First-principles data

Crystal & Space group & Case & Functional & Remark & Result \\
\hline
alpha-Rh$_{2}$As & - & - & DFT-r2SCAN & - & phonon free energy F$_{ph}$(50 K) 34 meV per atom; phonon free energy F$_{ph}$(100 K) 31 meV per atom; phonon free energy F$_{ph}$(200 K) 15 meV per atom; phonon free energy F$_{ph}$(298 K) -12 meV per atom; phonon free energy F$_{ph}$(600 K) -137 meV per atom; phonon free energy F$_{ph}$(1000 K) -362 meV per atom \\
Mn$_{2}$TaO$_{5}$ & Cmcm & - & r2SCAN+U & has imaginary modes; may be too low, without LO-TO splitting & upper limit of the phonon spectrum 868 cm-1 \\
Na2ZnSiO4 & Pc & holes & HSE06 + spin-orbit coupling & The holes are so heavy that they may hop rather than move in bands, which the calculation assumes & thermoelectric power (TEP) at 600 K with doping of 1e+18 per cubic centimetre 821 uV/K; thermoelectric power (TEP) at 600 K with doping of 1e+19 per cubic centimetre 623 uV/K; thermoelectric power (TEP) at 600 K with doping of 1e+20 per cubic centimetre 425 uV/K; thermoelectric power (TEP) at 600 K with doping of 1e+21 per cubic centimetre 229 uV/K \\
KYSiS$_{4}$ & P2$_{1}$ & - & DFT-r2SCAN & - & rms vibrational amplitude of K in the a direction at 298 K 0.186 Å; root mean square displacement (RMSD) of K along the crystallographic b axis at 298 K 0.185 Å; rms displacement of K along c at 298 K 0.135 Å; rms vibrational amplitude of Y in the a direction at 298 K 0.095 Å; root mean square displacement (RMSD) of Y along the crystallographic b axis at 298 K 0.106 Å; rms displacement of Y along c at 298 K 0.111 Å \\
MgGa$_{2}$SiN$_{4}$ & I$\bar{4}$2m & - & DFT-r2SCAN & - & temperature coefficient of the band gap at 300 K -0.50 meV/K; energy gap shift due to zero-point motion -354 meV; band gap renormalization at 300 K -428 meV; E$_{g}$(300 K) − E$_{g}$(0 K) -74 meV; average ion-clamped dielectric constant 4.80 \\
Mg2Rh3O8 & C2/m & - & DFT-r2SCAN & without LO-TO splitting & highest-frequency Γ mode without LO–TO splitting 653 cm-1 \\
Zn$_{4}$InGaO$_{7}$ & P6$_{3}$/mmc & - & DFT-r2SCAN & without LO-TO splitting & highest-frequency Γ mode without LO–TO splitting 638 cm-1 \\
Ba$_{5}$Sn$_{3}$ & I4/mcm & - & r2SCAN + spin-orbit coupling & The undoped crystal's own electrons and holes change the coefficient by 10 μV/K or more up to 10²⁰ per cm³ at 300 K, up to 10²⁰ at 600 K and up to 10²¹ at 900 K, and the second set's often at heavier doping and lower temperature too. Those values hang on the overlap, and on giving electrons and holes the same relaxation time. r2SCAN can close a real gap. HSE06 gives these bands no gap & number density of carriers of each sign without doping at 300 K 1.3e+20 cm⁻³; number density of carriers of each sign without doping at 600 K 2.1e+20 cm⁻³; number density of carriers of each sign without doping at 900 K 3.3e+20 cm⁻³ \\
orthorhombic perovskite SrPbO$_{3}$ & - & electron transport & HSE06 + spin-orbit coupling & - & thermoelectric power (TEP) at 300 K with doping of 1e+18 per cubic centimetre -390 uV/K; thermoelectric power (TEP) at 300 K with doping of 1e+19 per cubic centimetre -200 uV/K; thermoelectric power (TEP) at 300 K with doping of 1e+20 per cubic centimetre -62 uV/K \\
K$_{6}$Si$_{2}$O$_{7}$ & P2$_{1}$/c & - & DFT-r2SCAN & without LO-TO splitting & highest-frequency Γ mode without LO–TO splitting 969 cm-1 \\
demicheleite-(Br) (BiSBr) & - & for T = 300 K & r2SCAN+rVV10 & - & median mean free path of heat-carrying phonons 9.9 nm; median velocity of the phonons responsible for heat conduction 1.4 km/s; median τ$_{ph}$ (heat carriers) 7.9 ps \\
half-Heusler ThRhSb & - & p-type conduction & r2SCAN + spin-orbit coupling & The undoped crystal's own electrons and holes change the coefficient by 10 μV/K or more up to 10¹⁹ per cm³ at 900 K, and the second set's often at heavier doping and lower temperature too. Those values hang on the gap, and on giving electrons and holes the same relaxation time. HSE06 gives these bands a gap of 1.15 eV & thermoelectric power (TEP) at 600 K with doping of 1e+18 per cubic centimetre 701 uV/K; thermoelectric power (TEP) at 600 K with doping of 1e+19 per cubic centimetre 505 uV/K; thermoelectric power (TEP) at 600 K with doping of 1e+20 per cubic centimetre 314 uV/K; thermoelectric power (TEP) at 600 K with doping of 1e+21 per cubic centimetre 158 uV/K \\
Sr3Ga2As4 & C2/c & holes & r2SCAN + spin-orbit coupling & - & thermoelectric power (TEP) at 600 K with doping of 1e+18 per cubic centimetre 467 uV/K; thermoelectric power (TEP) at 600 K with doping of 1e+19 per cubic centimetre 274 uV/K; thermoelectric power (TEP) at 600 K with doping of 1e+20 per cubic centimetre 116 uV/K; thermoelectric power (TEP) at 600 K with doping of 1e+21 per cubic centimetre 43 uV/K \\
NiAs-type PtSn & P6$_{3}$/mmc & for T = 600 K & DFT-r2SCAN & - & third-order anharmonic force in classically sampled thermal configurations as a percent of the harmonic force 29; four-phonon percentage of the total scattering rate of heat-carrying phonons 16; percentage contribution of tunneling to thermal conductivity 5 \\
YRuO$_{4}$ & P2$_{1}$/c & - & r2SCAN and HSE06 & - & centre of the most intense infrared absorption band 423 cm-1; I$_{IR}$ of the strongest band 1521 km/mol; IR intensity summed over all modes 10423 km/mol; highest polar longitudinal optical phonon frequency 779 cm-1 \\
In$_{2}$AlN$_{3}$ & Cmc2$_{1}$ & - & DFT-r2SCAN & - & effective longitudinal optical phonon frequency 78 meV \\